Simulation summary

Within r2SCAN, TlGeSbI6 (P312) (remark: without LO-TO splitting) is found to have a highest Γ-point phonon frequency of 151 1/cm.